Simulation summary

formula; symmetry; system; functional; result
ScGa3Al2N6; Cm; -; PET-OMAD-S (machine-learned potential); lowest zone-center optical phonon frequency (negative if imaginary) 133.7 cm⁻¹
Ta4Co7Cu; C2/m; -; EAM (force field); lowest zone-center optical phonon frequency (negative if imaginary) 60.68 cm⁻¹
Hf3W3Ti2C4; P3m1; -; SevenNet-l3i5 (machine-learned potential); lowest zone-center optical phonon frequency (negative if imaginary) -54.00 cm⁻¹
4H-ZnS; P63mc; -; Stillinger-Weber (force field); lowest zone-center optical phonon frequency (negative if imaginary) 56.66 cm⁻¹
Ga2BaSi2O8; P-3; -; SevenNet-l3i5 (machine-learned potential); lowest zone-center optical phonon frequency (negative if imaginary) 75.04 cm⁻¹
TiSiC2; P3m1; +1.2% (0001) biaxial strain; DFT (PBE); "lowest zone-center optical phonon frequency (negative if imaginary) 55.53 cm⁻¹; average high-frequency dielectric constant 12.68; direction-averaged n(0) 3.560"
Mg2Pb; Fm-3m; -; PET-OMAD-S (machine-learned potential); lowest zone-center optical phonon frequency (negative if imaginary) 174.6 cm⁻¹
MoIrSi; F-43m; -; r2SCAN meta-GGA; lowest zone-center optical phonon frequency (negative if imaginary) 246.0 cm⁻¹
Al3PAs2; P3m1; -2.4% (0001) biaxial strain; DFT (PBEsol); "lowest zone-center optical phonon frequency (negative if imaginary) 62.16 cm⁻¹; average high-frequency dielectric constant 9.042"
ordered Ge0.25Si0.75; R3m; at a pressure of 2 GPa; PET-OMAD-S (machine-learned potential); lowest zone-center optical phonon frequency (negative if imaginary) 79.97 cm⁻¹
Na2HCl; R-3m; -1% (10-10) biaxial strain; PBEsol+D3(BJ); lowest zone-center optical phonon frequency (negative if imaginary) 150.1 cm⁻¹
GeYSbSe4; I-4m2; -; PET-OMat-S (machine-learned potential); lowest zone-center optical phonon frequency (negative if imaginary) -107.5 cm⁻¹
InLi3; I4/mmm; -; PET-MAD-S 1.6 (machine-learned potential); lowest zone-center optical phonon frequency (negative if imaginary) 178.1 cm⁻¹
ordered PbS0.5Se0.5; R-3m; -1.5% strain along the [1-100] axis, no transverse cell relaxation; DFT (PBE); lowest zone-center optical phonon frequency (negative if imaginary) 40.45 cm⁻¹
ZrNb3C2; Cm; -; PET-OMat-S (machine-learned potential); lowest zone-center optical phonon frequency (negative if imaginary) 151.9 cm⁻¹
ordered AlTe0.5Se0.5; R3m; -; DFT-LDA; lowest zone-center optical phonon frequency (negative if imaginary) 53.66 cm⁻¹
TlCu2Lu; Fm-3m; -; vdW-DF-cx; lowest zone-center optical phonon frequency (negative if imaginary) 120.0 cm⁻¹
LiSbS2; R-3m; with the lattice vectors of LiSbSe2; PET-MAD-S 1.6 (machine-learned potential); lowest zone-center optical phonon frequency (negative if imaginary) -129.3 cm⁻¹
Hg2AsF; P-6m2; -; PET-MAD-S 1.6 (machine-learned potential); lowest zone-center optical phonon frequency (negative if imaginary) -43.71 cm⁻¹
ordered In0.5Ga0.5Sb; P3m1; -; DFT (PBE); lowest zone-center optical phonon frequency (negative if imaginary) 59.55 cm⁻¹
K2TaNbS6; Pmm2; -; MACE-MPA-0 (machine-learned potential); lowest zone-center optical phonon frequency (negative if imaginary) 21.86 cm⁻¹
Au2AgN; P4/mmm; +1% (001) biaxial strain; DFT (PBE); lowest zone-center optical phonon frequency (negative if imaginary) -25.58 cm⁻¹
NiTa3Si4; Pm; -; MACE-MPA-0 (machine-learned potential); lowest zone-center optical phonon frequency (negative if imaginary) 79.08 cm⁻¹
RuAl2; Fm-3m; -; DFT (PBE); lowest zone-center optical phonon frequency (negative if imaginary) 251.9 cm⁻¹